First-principles data

Task: estimate the PBEsol result for Ca3Cu2 (P-3m1).
Answer: bulk modulus 32 GPa

Q: What does PET-OMAD-S (machine-learned potential) give for CdZn2S3 (I-4m2)?
A: The bulk modulus is 70 GPa.